Simulation summary

Ba2CrF6 (space group Cmce) by HSE06 hybrid DFT → density 5.092 g/cm^3, average nearest-neighbour interatomic distance 2.254 Å, lattice parameter along the a axis 16.02 Å, b-axis length 5.931 Å, length of lattice vector c 6.051 Å, mean Cr–neighbor distance (4 nearest neighbors) 1.974 Å
Ca4In2Ga2P3N (space group I4mm) by r2SCAN meta-GGA → density 3.825 g/cm^3, average nearest-neighbour interatomic distance 2.411 Å, lattice parameter along the a axis 5.665 Å, length of lattice vector c 17.21 Å, average nearest-neighbor distance for nitrogen atoms 1.834 Å, average nearest-neighbor distance for phosphorus atoms 2.385 Å